Calculated properties

| crystal | space group | functional | calculated VBM–CBM gap [eV] |
|---|---|---|---|
| InAl2F7 | Pmc2_1 | HSE | 2.94 |
| Sr4AlNbO8 | P2_1/c | HSE | 4.59 |
| ScAlSe3 | R3m | HSE | 2.10 |
| ZnInGaSnP4 | I-4 | HSE06+D3 | 1.67 |
| Cu3In2GaSe6 | C2 | HSE | 0.95 |
| Ca3GeCl3 | Pm-3m | r2SCAN+rVV10 | 0.00 |
| Y3Zr9Pt9Au3Sb14As2 | R3 | HSE | 1.05 |
| WAsS2 | P3 | DD-r2SCANH with spin-orbit coupling | 1.28 |